crystal	method	shear modulus [GPa]	modulus of elasticity [GPa]
perovskite LaScO3	r²SCAN	86	221